rigid-ion Morse (force field) gives Ba2SrTi2O7 [Cmmm] a shear modulus (Hill average) of 57.40 GPa, a Young's modulus (Hill average) of 149.4 GPa, a highest zone-centre vibration of the computed cell of 779.9 cm⁻¹, an energy of mixing from Sr3Ti2O7 and Ba3Ti2O7 in the I4/mmm structure of 5.219 meV/atom, a Poisson's ratio (Hill average) of 0.301 and a longitudinal speed of sound in a polycrystal of 5.964 km/s.
r2SCAN+D3(BJ) gives a 2D sheet of 1T-CaI2 (2-layer) an ionization energy of 7.01 eV.
mBEEF gives Al4PAsSb2 [Amm2] a theoretical widest gap near the Fermi level of 1.207 eV and a theoretical gap between filled and empty levels of 1.207 eV.
BEEF-vdW gives the (100) facet of Cu4MnS5 [I-4] (16.2 Å thick film) a net moment of 0.11 μB/atom.